First-principles data

HSE06 hybrid DFT predicts that Li on Zn's site next to Sn on Ga's site in InGaZnO4 in P2/m (an ordered alloy) (remark: shallow levels aren't counted) has a highest stable charge state q_max of 2 e and a most negative thermodynamically stable charge state of 0 e. r2SCAN meta-GGA gives GaSc3N (100) in Pm-3m (Sc2N termination above ScGa) a work function Φ of 3.36 eV.